GAM gives CaHF (P4/nmm) a ΔEf of -2.12 eV/atom.
SevenNet-l3i5+D3(BJ) (machine-learned potential) predicts that In₃Ga₄SbAs₆ (No. 8) has a ΔEf of -0.21 eV/atom.
HSE06 predicts that Li₂SOH₂ (No. 1) (ordered P1 structure with 58% unlike-atom pairs) has a ΔEf of -1.18 eV/atom.
HSE06 gives CaZnCdSO₆ (No. 146) a ΔEf of -1.45 eV/atom.
TM predicts that ScPt₂Cd (No. 225) has a ΔEf of -0.77 eV/atom.
optB88-vdW gives InSbSe₂ (No. 160) (remark: doubtful: it includes the strain energy of another functional's geometry) a ΔEf of -0.31 eV/atom.
HSE06 predicts that VMo₈ (No. 139) (remark: doubtful: it includes the strain energy of another functional's geometry) has a ΔEf of -0.05 eV/atom.
PET-MAD-S 1.6 (machine-learned potential) predicts that Cd₆S₃SeTe₂ (No. 8) has a ΔEf of -0.70 eV/atom.